We ran r²SCAN on a solid solution of molybdenum in aluminum at a temperature of 500 K and found that its volume added per dissolved atom is -2.62 Å³. We ran r²SCAN on a solid solution of tantalum in aluminum at a temperature of 400 K and found that its volume added per dissolved atom is 1.89 Å³. When a solid solution of zirconium in aluminum at a temperature of 550 K is calculated with r²SCAN, the volume added per dissolved atom is 9.44 Å³.